r2SCAN+rVV10 predicts that rhombohedral Y8Sn3GeTe4 (R-3m, no. 166) has an ε′(633 nm) of 5.6 and an optical dielectric constant (imaginary part, 633 nm) of 11.
DFT (r2SCAN) gives hexagonal Ho2In (P63/mmc, no. 194) an ε′(633 nm) of -1.2 and an optical dielectric constant (imaginary part, 633 nm) of 15.
r2SCAN+rVV10 predicts that hexagonal RuBr3 (P63/mcm, no. 193) has an ε′(633 nm) of 8.6 and an optical dielectric constant (imaginary part, 633 nm) of 2.6.
DFT (r2SCAN) predicts that Pd8SnGe2 (Immm) has an ε′(633 nm) of -7.2 and an optical dielectric constant (imaginary part, 633 nm) of 20.
DFT (r2SCAN) predicts that tetragonal La2HfPd9 (P4/mmm, no. 123) has an ε′(633 nm) of 27 and an optical dielectric constant (imaginary part, 633 nm) of 24.
DFT (r2SCAN) predicts that monoclinic Ba2Cu5Si4 (C2/m, no. 12) has an ε′(633 nm) of 1.3 and an optical dielectric constant (imaginary part, 633 nm) of 17.
DFT (r2SCAN) predicts that Rh2Zn5 (R-3m) has an ε′(633 nm) of -5.8 and an optical dielectric constant (imaginary part, 633 nm) of 15.
DFT (r2SCAN) predicts that hexagonal Ca2LaAl6 (P6/mmm, no. 191) has an ε′(633 nm) of -1.8 and an optical dielectric constant (imaginary part, 633 nm) of 24.
DFT (r2SCAN) predicts that Hf2Cu2Zn15 (R-3m) has an ε′(633 nm) of 2.1 and an optical dielectric constant (imaginary part, 633 nm) of 23.
r2SCAN+rVV10 gives tetragonal CaZnSb2 (I4/mmm, no. 139) an ε′(633 nm) of 9.9 and an optical dielectric constant (imaginary part, 633 nm) of 5.1.
r2SCAN+rVV10 predicts that orthorhombic BaCuSb2 (Cmcm, no. 63) has an ε′(633 nm) of 3.0 and an optical dielectric constant (imaginary part, 633 nm) of 11.
r2SCAN+rVV10 predicts that cubic Ir4SnBi12 (Im-3, no. 204) has an ε′(633 nm) of 1.2 and an optical dielectric constant (imaginary part, 633 nm) of 31.